Simulation summary

At the r²SCAN+D3(BJ) level, HfPtS4 (P1, no. 1) shows an electron band mass of 0.79 m_0.